Simulation summary

TiSn2S4Se2 (Cm), sheet, 1 layer by DFT (LDA) (remark: doubtful) => valence band maximum below the vacuum level 6.11 eV